DFT (PBEsol) gives the band of the O-H stretch of hydrogen-bonded OH bonded to Hf and Si (one mode per cell) at the reacting site before the step O-HfI3* + H2O → O-HfI2(OH)* + HI (earlier: HfI4 binds at O-H and loses I as HI) on α-cristobalite SiO₂(101) slab bearing 4.9 single silanols (≡Si-OH) per square nanometer of surface (1.6 nm² cell) (remark: not checked against measurements; rough, from few k-points) an infrared intensity per cell, sum of the two in-plane polarizations of 890 km/mol.